Calculated properties

According to ωB97X-D3(BJ), gaseous La(OMe)⁻ (doublet, anion of: methoxolanthanum) has a Hirshfeld charge on the La atom of -0.57 e, a Hirshfeld charge on the methoxo ligand of -0.43 e, a Hirshfeld spin population on the La atom of 0.99 and a Hirshfeld spin population on the methoxo ligand of 0.01.

According to ωB97X-D3(BJ), gaseous LaCl2(NEtMe)⁻ (doublet, anion of: dichloro(ethylmethylamido)lanthanum) has a Hirshfeld charge on the La atom of 0.23 e, a Hirshfeld charge on each Cl atom of -0.43 e, a Hirshfeld charge on the ethylmethylamido ligand of -0.38 e, a Hirshfeld spin population on the La atom of 0.92, a Hirshfeld spin population on each Cl atom of 0.01 and a Hirshfeld spin population on the ethylmethylamido ligand of 0.05.